Computed values

## ZrIn2 (space group I41/amd)
r²SCAN, from the Fermi surface results
average unscreened plasma frequency: 3.46 eV

## rhombohedral Tc2MoC (space group No. 166)
DFT (r2SCAN) results
average volume per atom: 13 Å³ per atom

## orthorhombic IrAsSe (space group No. 31)
r²SCAN+rVV10 results
theoretical density: 10.52 g/cm3
energy above the convex hull of competing phases: 36 meV per atom
energy of cohesion: 5.05 eV per atom
experiment: IrAsSe (pyrite-type derivative): density 10.97 g/cm³ (298 K, X-ray density)

## Ta2PdGe2 (space group I4/mmm)
DFT (r2SCAN) results
formation energy per atom: 0.2 eV per atom

## orthorhombic Zr2VO9P (space group No. 39)
DFT (r2SCAN) results
total magnetic moment per atom: 0.0 Bohr magnetons per atom

## YOI (space group P4/nmm)
QSGW with the vertex results
QP energy gap at the vertex-corrected QSGW level: 5.54 eV
Eg^dir (QSGW + vertex): 5.84 eV

## TmPd2Si2 (space group I4/mmm)
PBEsol, Reuss's bound at 300 K results
bulk modulus in the Reuss approximation at 300 K calculated with the PBEsol functional: 138 GPa

## rhombohedral La2NF (space group No. 166)
r²SCAN+rVV10 results
formation energy per atom: -2.3 eV per atom